DFT results

| formula | case | method | remark | result |
|---|---|---|---|---|
| unsupported (101) nanosheet comprising 6 cationic layers of t-HfO2 (P42/nmc) | indexed on a 3.6 × 3.6 × 5.2 Å cell, with 2 H2O taken up on each face, doped with 2 Gd for Hf and 1 O vacancy per 45 Å² cell, dopants in the outermost cation layer at the face with the lower vacuum level before doping | LDA on r²SCAN+rVV10 geometries | not checked against measurements; includes the doped film's leaving its phase | solution energy (taking up bixbyite Gd2O3 and giving off monoclinic HfO2) -0.714 eV per Gd |
| H in place of one Co atom 4.3 Å below the Co/Si-terminated CoSi(100) surface | H sits at the side of the vacancy, whose formation is included | RPBE on rescaled rev-vdW-DF2 geometries | the same calculation in rev-vdW-DF2 missed its lab check on pure metals; the clean slab may be magnetic | substitution energy (H taken from gaseous ½ H2, Co returned to ferromagnetic solid Co) 1.91 eV |